With r2SCAN meta-GGA, we obtain for a (10-10)-oriented YNi6Si4 surface [P-6m2, #187] (terminated by a half-occupied layer of Y over 2 Ni) a WF of 3.42 eV.

Calculations on the point defect Te(i) in PtTeSe4 [C2/m, #12] (growth conditions most conducive to defect formation) with r2SCAN+rVV10 with HSE06 band edges (remark: further charges may be stable) yield an E_form (EF at midgap) of 1.77 eV.

Calculations on a (100)-oriented TiCuB surface [Cmcm, #63] (terminated by TiCuB over TiCuB) with r2SCAN meta-GGA yield a shift of the outer Cu atoms toward the vacuum, relative to the slab midplane of -0.10 angstrom, a shift of the outer Ti atoms toward the vacuum, relative to the slab midplane of -0.04 angstrom and a shift of the outer B atoms toward the vacuum, relative to the slab midplane of -0.18 angstrom.

With r2SCAN meta-GGA, we obtain for the H(i)–F(O) pair in disilicon dinitride oxide (Si2N2O) [Cmc2_1, #36] (remark: the host may rearrange around F_O–H_i(0)) an E_bind (> 0 is attractive) for (F(O)–H(i))^{×} formed from F(O)^{•} + H(i)′ of 2.84 eV.

With r2SCAN meta-GGA, we obtain for the (110) surface plane of sodium indium tungstate (NaInW2O8) [P2/c, #13] (terminated by a half-occupied layer of O over a half-occupied layer of O, WO, In, a half-occupied layer of O and 2 O, from the bulk band edges) an IP of 8.19 eV.

With r2SCAN with HSE06 band edges, we obtain for the point defect As(Sn) in rutile stannic oxide (growth conditions most conducive to defect formation) a formation energy E_f of the defect with charge +1 for a Fermi level at the top of the valence band of -1.77 eV and a formation energy E_f of the defect with charge 0 for a Fermi level at the top of the valence band of 1.05 eV.

With r2SCAN+rVV10 with HSE06 band edges, we obtain for the point defect V(Bi) in Sr3BiN [Pm-3m, #221] (growth conditions most conducive to defect formation) (remark: further charges may be stable) an E_form (EF at midgap) of 0.53 eV.

Calculations on the point defect Sb(Sn) in zinc orthostannate (Zn2SnO4) [P4_122, #91] with DD-RSH-CAM yield a donor level (+/0) above Ev of 4.78 eV and a donor level (+/0) below Ec of 0.03 eV.